Simulation summary

## Pd8Pt2Ga (C2/m, no. 12)
r²SCAN results
states at Fermi level with spin-orbit coupling: 1.17 per eV per atom

## Sc2Ni2Au (P4/mbm, no. 127)
r²SCAN results
states at Fermi level with spin-orbit coupling: 0.70 per eV per atom

## Rb2SrTlSb2 (Pmc21, no. 26)
r²SCAN+rVV10 results
states at Fermi level with spin-orbit coupling: 0.17 per eV per atom

## HfMn6Sn6 (P6/mmm, no. 191)
r²SCAN results
states at Fermi level with spin-orbit coupling: 0.77 per eV per atom

## HfZr6Bi2 (P-62m)
r²SCAN results
states at Fermi level with spin-orbit coupling: 0.62 per eV per atom

## Sr4Pt2Cu (R-3m, no. 166)
r²SCAN results
states at Fermi level with spin-orbit coupling: 0.57 per eV per atom

## ordered Rh2ZnSn0.5Si0.5 (P4/mmm, no. 123)
r²SCAN results
states at Fermi level with spin-orbit coupling: 0.27 per eV per atom

## TlBa5I5 (C2/m)
r²SCAN+rVV10 results
states at Fermi level with spin-orbit coupling: 0.26 per eV per atom

## Sc2Zn16Sn (R3m)
r²SCAN results
states at Fermi level with spin-orbit coupling: 0.24 per eV per atom

## UMnGa5 (P4/mmm, no. 123)
r²SCAN results
states at Fermi level with spin-orbit coupling: 0.41 per eV per atom

## Sc4GeTe2Se (P2/m, no. 10)
r²SCAN results
states at Fermi level with spin-orbit coupling: 0.44 per eV per atom

## RbTaTe3 (P63/mmc, no. 194)
r²SCAN+rVV10 results
states at Fermi level with spin-orbit coupling: 0.45 per eV per atom

## Mn3Pd12Sn (P4/mmm, no. 123)
r²SCAN results
states at Fermi level with spin-orbit coupling: 0.76 per eV per atom

## TaMnPd14 (P4/mmm, no. 123)
r²SCAN results
states at Fermi level with spin-orbit coupling: 0.79 per eV per atom

## ZrPt4Zn3 (Pmma, no. 51)
r²SCAN results
states at Fermi level with spin-orbit coupling: 0.22 per eV per atom
cohesive energy with spin-orbit coupling: 4.57 eV/atom

## Li2CePaSe4 (P2/m, no. 10)
r²SCAN results
states at Fermi level with spin-orbit coupling: 0.44 per eV per atom

## TaPd4Cu3 (I4/mmm, no. 139)
r²SCAN results
states at Fermi level with spin-orbit coupling: 0.46 per eV per atom

## Ba2GaBi5 (I4mm, no. 107)
r²SCAN+rVV10 results
states at Fermi level with spin-orbit coupling: 0.47 per eV per atom

## MnAuI6 (C2/m, no. 12)
r²SCAN+U+rVV10 results
states at Fermi level with spin-orbit coupling: 0.49 per eV per atom

## Fe4Co3Ir (P4/mmm, no. 123)
r²SCAN results
states at Fermi level with spin-orbit coupling: 0.44 per eV per atom
cohesive energy with spin-orbit coupling: 5.04 eV/atom

## ordered Hf0.8Ti0.2Ru (P4/mmm, no. 123)
r²SCAN results
states at Fermi level with spin-orbit coupling: 0.19 per eV per atom
cohesive energy with spin-orbit coupling: 6.77 eV/atom

## Bi2SbTe3 (P-3m1, no. 164)
r²SCAN+rVV10 results
states at Fermi level with spin-orbit coupling: 0.07 per eV per atom

## La8CuAu2 (C2/m)
r²SCAN results
states at Fermi level with spin-orbit coupling: 0.89 per eV per atom

## YPa2O6 (Immm, no. 71)
r²SCAN results
states at Fermi level with spin-orbit coupling: 0.63 per eV per atom